DFT results

formula	symmetry	method	result
Sr3MgOs2O9	P-3m1, #164	DFT (r2SCAN)	mh (∥ ab) 1.9 mₑ; c-axis hole mass mh,c 4.2 mₑ
Zr2NbGe2	P4/mbm, #127	DFT (r2SCAN)	plasma frequency ωp 3.46 eV; root mean square (RMS) electron velocity on the Fermi surface 4.79 ×10⁵ m/s; bulk resistivity × electron mean free path 20.3 ×10⁻¹⁶ Ω m²; lowest Drude plasma frequency 3.21 eV; maximum plasma frequency 3.57 eV; product of resistivity and electron mean free path along the most favourable axis 19.3 ×10⁻¹⁶ Ω m²
CsSmSiS4	P212121, #19	r²SCAN+rVV10	stiffness matrix element C11 48.2 GPa; stiffness matrix element C12 15.5 GPa; stiffness matrix element C13 12.1 GPa; stiffness matrix element C22 67.0 GPa; stiffness matrix element C23 11.7 GPa; stiffness matrix element C33 49.5 GPa
VMnSi	P-62m, #189	DFT (r2SCAN)	V 3d PDOS per atom integrated over occupied states 4.1; band center ε_3d − EF of occupied V states -1.88 eV; Mn 3d PDOS per atom integrated over occupied states 5.9; band center ε_3d − EF of occupied Mn states -2.39 eV; Si 3p PDOS per atom integrated over occupied states 3.2; band center ε_3p − EF of occupied Si states -3.84 eV